Simulation summary

Crystal & Symmetry & System & Theory & Remark & Formation enthalpy [eV per atom] & lab value \\
\hline
WMo2N3 & P-6m2 & - & PET-MAD-S 1.6 (machine-learned potential) & - & -0.4 & - \\
hexagonal InGaO$_3$ & P6$_3$/mmc, hexagonal & - & MACE-MPA-0+D3(BJ) (machine-learned potential) & - & -2.0 & - \\
Nb$_4$CN$_3$ & Pm$\bar{3}$m, cubic & - & r²SCAN & - & -1.0 & - \\
titanium dioxide & Pnma, orthorhombic & - & optB88-vdW & doubtful: it includes the strain energy of another functional's geometry & -3.3 & TiO2 (rutile, P42/mnm): formation enthalpy -944 kJ/mol, or -3.261 eV/atom (298 K) \\
hafnon (hafnium silicate) & - & - & SevenNet-0 (machine-learned potential) & - & -3.2 & formation enthalpy -2050.6 kJ/mol, or -3.5422 eV/atom (hafnon (zircon structure), 298 K, drop solution calorimetry) \\
BaSrCoNiO$_5$ & Pmmm, orthorhombic & - & TPSS & doubtful: it includes the strain energy of another functional's geometry & -1.7 & - \\
ordered W$_{0.25}$Mo$_{0.75}$O$_3$ & Amm2, orthorhombic & - & LDA & - & -2.3 & - \\
lead(II) oxide & Pmn2$_1$, orthorhombic & - & rev-vdW-DF2 & - & -1.2 & PbO (phase not stated): formation enthalpy -217.32 kJ/mol (298.15 K) \\
Ga2O3 & R-3 & - & PBEsol & - & -1.9 & Ga2O3 (C2/m): formation enthalpy -1100 kJ/mol (298 K) \\
ordered Hf$_{0.75}$Zr$_{0.25}$ & Pmm2, orthorhombic & - & r²SCAN+SOC & - & 0.0 & - \\
BAlAsSb & P3m1, trigonal & - & LDA & doubtful: it includes the strain energy of another functional's geometry & 0.4 & - \\
Zr$_4$C$_3$N & Pm$\bar{3}$m, cubic & - & r²SCAN & - & -1.3 & - \\
BiSb$_3$Se$_4$Te$_2$ & Pm, monoclinic & 2D sheet, 1 layer & PBE+D3(BJ) & - & -0.1 & - \\
Ba$_2$ZrRuO$_6$ & C2/m, monoclinic & - & PBE & - & -2.4 & - \\
Ta$_2$Mo$_2$O$_{11}$ & R$\bar{3}$m, rhombohedral & - & PBE & doubtful: it includes the strain energy of another functional's geometry & -2.4 & - \\
Al$_6$Ga$_2$P$_7$N & Cm, monoclinic & - & PET-MAD-S 1.6+D3(BJ) (machine-learned potential) & - & -0.7 & - \\